Task: estimate the r2SCAN result for W at the Cu(111)/C-terminated 3C-SiC(-1-1-1) coincidence interface (solute replacing the most compressed Cu atom, one per 0.72 nm², 13:9 surface-cell coincidence, 13.9° rotation, strain on SiC -1.4% and -1.4%) (remark: not checked against measurements; an idealized interface, with no sites tried inside the SiC).
Answer: E_seg vs. substitutional solute in bulk Cu (E_seg < 0: segregation favored) -0.41 eV

Task: estimate the optB88-vdW//rev-vdW-DF2 result for TaBr5 adsorbed on Si-terminated TaSi2(10-12) precovered with 3.9 N(CH3)2 per nm² (1.53 nm² cell) (remark: the same calculation in rev-vdW-DF2 missed its lab check on clean surfaces; it may split as it lands).
Answer: adsorption energy, with more negative values meaning stronger binding -0.94 eV

Q: What does transition-state theory on RPBE//r2SCAN+rVV10 give for the reaction O-H* + AlMeCl2 → O-AlCl2* + CH4 (first ligand exchange) on hydroxylated α-Al2O3(0001), with 15.3 bridging OH per nm² (1.37 nm² cell) (remark: r2SCAN+rVV10 missed its lab check on barriers)?
A: The decadic logarithm of the unimolecular rate constant (s⁻¹) for reaction of the adsorbed complex at 100 °C is 3.7, the decadic logarithm of the unimolecular rate constant (s⁻¹) for reaction of the adsorbed complex at 200 °C is 5.8, the decadic logarithm of the unimolecular rate constant (s⁻¹) for reaction of the adsorbed complex at 300 °C is 7.2 and the decadic logarithm of the unimolecular rate constant (s⁻¹) for reaction of the adsorbed complex at 400 °C is 8.1.

Task: estimate the PBEsol ΔSCF on r2SCAN geometries result for a S_P-Cd_In pair in cubic indium monophosphide (F-43m, cubic) (charge 0, atom: Cd with 3 P at 2.52 Å and 1 S at 2.70 Å, part of the defect) (remark: such values missed their lab check, which had only other elements; one k-point can split like atoms by about 0.3 eV).
Answer: Cd 3d core-level binding energy shift relative to substitutional Cd on the In site in charge state -1 0.47 eV

Q: What does LC-ωPBE-D3(BJ)/SMD//B3LYP-D4 give for the aqueous cleavage of the Ga-N bond of GaCl2(H2O)-NHGa(OH)2(H2O) (a cluster model of GaN) by HF (3 further explicit waters, etchant at 1 mol/L, a path on which the metal first binds the new group) (remark: this method missed its lab check; the change with temperature is unreliable; the metal has fewer neighbors than in many solids, so may react far more easily than its film; the metal may hold too few waters; ωB97M-V's barriers on metals are below measured ones; forms with a further bridge, which can be much lower, were left out)?
A: The log10(k_Eyring/s⁻¹) per bond at 80 °C with 1 mol/L etchant is 3.0.

Q: What does HSE06 give for a Re_In center in wurtzite indium mononitride (P63mc, hexagonal) (remark: a further charge may be stable; this method missed its lab check)?
A: The highest stable charge state is 4 e and the minimum stable charge q_min is 0.00 e.

Q: What does DD-PBE0 on r2SCAN geometries give for an Ir atom inserted into amorphous Zr2Al2O7 (q = +3, midgap Fermi level, mean over the most stable site in each supercell) (remark: not checked against measurements; a learned potential made the glass)?
A: The solution energy referenced to the isolated Ir atom is -3.11 eV.

Task: estimate the r2SCAN+rVV10//rev-vdW-DF2 result for Al(dmap)(CH3)2* → Al(CH3)2* + dmap* on the Al-terminated NiAl(100) surface (dmap: 1-dimethylamino-2-propoxide) (remark: the same calculation in rev-vdW-DF2 missed its lab check).
Answer: Ea from the adsorbed reactant 0.49 eV and ETS relative to the gas-phase reactant -1.96 eV

Task: estimate the LAK on r2SCAN geometries result for an O atom (bonded to 2 Ga and 1 Zn; 2.81 Å from the defect) at an O vacancy holding one H (charge -1; as H on metal; the missing O was bonded to 2 Ga and 1 Zn; nearest metals Ga at 1.7 Å, Zn at 2.0 Å, Ga at 2.5 Å, Zn at 3.0 Å and Ga at 3.1 Å) in a-GaZnO (Ga:Zn = 2:1) (remark: such values missed their lab check; a learned potential made the glass; metals trap two of the electrons).
Answer: ¹⁷O quadrupole coupling C_Q (eQV_zz/h) 4.86 MHz

Q: What does binary-encounter-Bethe (BEB) theory on G0W0 levels//ωB97X-D3(BJ) give for gaseous GaCpMe (name: (cyclopentadienyl)(methyl)gallium) (remark: not checked against measurements)?
A: The Maxwellian electron-impact ionization rate coefficient at Te = 2 eV is 1.2e-15 m³/s, the Maxwellian electron-impact ionization rate coefficient at Te = 3 eV is 6.7e-15 m³/s, the Maxwellian electron-impact ionization rate coefficient at Te = 5 eV is 3.4e-14 m³/s and the Maxwellian electron-impact ionization rate coefficient at Te = 10 eV is 1.5e-13 m³/s.

Q: What does ωB97M-V//ωB97X-D3(BJ) give for the protonolysis reaction InFI2(g) + HI(g) → InI3(g) + HF(g)?
A: The ΔH_rxn at 298 K is -77.0 kJ mol⁻¹, the ΔGr at 1 bar and 100 °C is -69.4 kJ mol⁻¹, the ΔGr at 1 bar and 200 °C is -67.0 kJ mol⁻¹, the ΔGr at 1 bar and 300 °C is -64.6 kJ mol⁻¹ and the ΔGr at 1 bar and 400 °C is -62.1 kJ mol⁻¹.

Q: What does TASK give for C interstitial near the interface of SiO2 on the (0001) and (000-1) faces of 4H-SiC, model 3 (SiO2/4H-SiC(0001) Si-face interface 1, 1.3 Å into the amorphous SiO2, neighbours 1 O, 1 Si at q = +2 and 1 O, 2 Si at q = -2) (remark: one site in one model; one charge is only metastable; includes a wider rearrangement of the stack; the same calculation in HSE06 missed its lab check)?
A: The Et − Ev (+2/+1), 4H-SiC is -0.46 eV, the Et − Ev (0/-1), 4H-SiC is 3.01 eV and the Et − Ev (-1/-2), 4H-SiC is 3.08 eV.